Simulation summary

Zr substituting for one Nb atom at a depth of 0.7 Å in Si-terminated NbSi$_2$(10-12)
functional: rev-vdW-DF2
Zr height above the topmost atoms of the clean surface: -0.53 Å
Δr(Zr) relative to the lattice site: 0.22 Å
nearest Zr–Si separation: 2.66 Å
nearest Zr–Nb separation: 3.26 Å
atoms-in-molecules (AIM) charge of zirconium: 1.25 e
largest atomic displacement in the host lattice: 0.17 Å